Simulation summary

Compound & Symmetry & System & Functional & Remark & Density of states within about 0.4 eV of the Fermi level [states/eV per atom] \\
\hline
SnGe2 & P3m1 & - & r²SCAN+rVV10 & - & 0.057 \\
hP12-tungsten diboride & P63/mmc & neutral V_{B} (site 3 of 3), 48-atom cell & DFT-PBEsol & - & 0.277 \\
A15 V3Ir & - & - & DFT-PBEsol & - & 0.831 \\
HfC (hafnium carbide) & I4/mmm & N_{C}, under +1% of biaxial strain in the (001) plane, 6.25% N & DFT-PBEsol & - & 0.146 \\
ordered Hf0.8Zr0.2N & R-3m & neutral V_{Hf} (site 1 of 2), 40-atom cell & DFT (r2SCAN) & - & 0.251 \\
Hf3TaSSe7 & - & nanosheet & DFT-PBE & doubtful & 0.306 \\
LaAu2Si2 & I4/mmm & neutral Si-on-Au antisite, 25-atom cell & DFT-PBE & - & 0.304 \\
LaMo6S8 & R-3 & neutral La interstitial, 30-atom cell & DFT-PBEsol & doubtful: the average over energy may be far from the value at the Fermi level itself, and can even change the other way & 0.154 \\